DFT results

We ran EAM (force field) on TiNiAl6 in C2/m (at 10 GPa) (remark: doubtful: it relaxed to a cell whose proportions differ from the given one's by over 8%) and found that its volume per atom is 14.7 Å^3/atom.